hexagonal U₂Mo by r2SCAN+rVV10 => magnetic moment 0.00 Bohr magnetons per atom
Cs₁₅RbSn₈Br₁₂Cl₃₆ (Pmm2) by r2SCAN meta-GGA => magnetic moment 0.00 Bohr magnetons per atom
ReTcAlB₂ (Cmcm) by r2SCAN meta-GGA => magnetic moment 0.00 Bohr magnetons per atom
LiAl₅ (Cmcm) by optB86b-vdW => magnetic moment 0.00 Bohr magnetons per atom
Ni2SbTe2 (P63/mmc) by r2SCAN+rVV10 => magnetic moment 0.00 Bohr magnetons per atom
Au₅Si₃ (Pnc2) by DFT (PBEsol) => magnetic moment 0.00 Bohr magnetons per atom
CaCu₂O₂ (I4₁/amd) by r2SCAN+U => magnetic moment 0.00 Bohr magnetons per atom
Ba₈ZrTi₇O₂₄ (I4mm) by r2SCANh => magnetic moment 0.00 Bohr magnetons per atom
Ca3AlN (Pm-3m) by r2SCAN meta-GGA => magnetic moment 0.00 Bohr magnetons per atom
NaMo₃Te₃ (P6₃/m) by r2SCAN meta-GGA => magnetic moment 0.00 Bohr magnetons per atom
Ag₃Au₂In (R32) by r2SCAN meta-GGA => magnetic moment 0.00 Bohr magnetons per atom
KCu4S3 (P4/mmm) by r2SCAN meta-GGA => magnetic moment 0.00 Bohr magnetons per atom